Computed values

1. amorphous Sn0.4Si0.6O2/GaN: r2SCAN with hybrid band edges (remark: a learned potential made the glass; this method failed a lab check: barrier for electrons) conduction band offset E_c(insulator) − E_c(semiconductor) 0.167 eV
2. ZrSi2/Ge(001) interface: r2SCAN with HSE06 band edges electron Schottky barrier 0.46 eV, hole Schottky barrier 0.20 eV
3. 1L-SnS on a Pd(110) electrode: r2SCAN+rVV10 with HSE06 band edges (remark: the sheet didn't stay whole; this method failed a lab check: a barrier's change between two contacts, against spectra) electron Schottky barrier 0.909 eV, hole Schottky barrier 1.229 eV
4. amorphous B0.7Sc0.3O0.91N0.39 on 4H-SiC: r2SCAN with hybrid band edges (remark: a learned potential made the glass; this method failed a lab check: barrier for electrons) conduction band offset E_c(insulator) − E_c(semiconductor) 1.68 eV
5. 1L-ZrS2 on a Td-WTe2 electrode: r2SCAN+rVV10 with HSE06 band edges (remark: this method failed a lab check: a barrier's change between two contacts, against spectra) electron Schottky barrier 0.263 eV, hole Schottky barrier 1.724 eV
6. interface between Nb(110) and YF3(111): r2SCAN+rVV10 with HSE06 band edges electron Schottky barrier 3.41 eV
7. YGe/diamond(001) interface: r2SCAN with HSE06 band edges (remark: this method failed its lab check) electron Schottky barrier 4.46 eV, hole Schottky barrier 0.84 eV
8. interface between Ta(110) and Sc2O3(110): r2SCAN+rVV10 with HSE06 band edges electron Schottky barrier 1.53 eV
9. Al(111) on SiC(10−10) (4H structure): r2SCAN+rVV10 with HSE06 band edges electron Schottky barrier 1.66 eV; vs experiment: Al on SiC: Schottky barrier for electrons = 1.3 eV (300 K, n-type; average where reported values spread)
10. Pm-3m HfRu(100)/P-31m SrSb2O6(10-12): r2SCAN+rVV10 with HSE06 band edges (remark: this method failed a lab check: a barrier's change between two metals on one substrate) electron Schottky barrier 0.18 eV, hole Schottky barrier 4.67 eV
11. GdB2/β-Ga2O3(010) interface: r2SCAN with HSE06 band edges (remark: this method failed its lab check; 4f levels left out) electron Schottky barrier 0.44 eV, hole Schottky barrier 3.74 eV
12. Zr2Si/Si(001) interface, with segregated Hf: r2SCAN with HSE06 band edges (remark: this method failed its lab check) electron Schottky barrier 0.33 eV, hole Schottky barrier 0.79 eV